Compound	Case	Method	Remark	Surface density of contacts between the film's O and the electrode's W [per nm²]	d_min(O_film–W_electrode) [Å]	Average O–W contact length (O in the film, W in the electrode) [Å]	Surface density of contacts between the film's Hf and the electrode's W [per nm²]	d_min(Hf_film–W_electrode) [Å]	Average Hf–W contact length (Hf in the film, W in the electrode) [Å]
a shorted capacitor of polar (Pca21) Hf0.5Zr0.5O2 (001) between W(110) electrodes	8 cation planes thick, ordered alloy, bcc W strained to fit the film, abrupt single-domain model, polarization counted from cubic fluorite, with 1/2 O added for each outermost cation at its top interface, polarized away from the top interface, at the interface that the polarization points away from	r2SCAN+rVV10	not checked against measurements	25.2	1.97	2.14	11.4	3.11	3.54